Calculated properties

## monoclinic Ca$_{3}$Ga$_{2}$Ge$_{4}$ (C2/m), As$_{\mathrm{Ge}}$ (next to 1 Ga and 2 Ge), 1 in 12
DFT-PBEsol results
density of states N(E) averaged over approximately E$_{F}$ ± 0.4 eV: 0.276 states/eV per atom

## rhombohedral Sn$_{2}$Ge$_{2}$STe$_{3}$ (R3m), Vac$_{\mathrm{Sn}}^{×}$ (3-fold site), 32-atom cell, from the pure elements
SevenNet-l3i5 (machine-learned potential) results
E$_{f}$: 0.63 eV